First-principles data

compound & space group & case & functional & E_vac − EF [eV] \\
\hline
Pd8Au2Te & C2/m & (110) surface, 7.8 Å film & r²SCAN+SOC & 4.83 \\